First-principles data

Within r²SCAN, Ag2Cr2GeS6 (C2/m) is found to have a ΔH<sub>f</sub> of -0.61 eV/atom.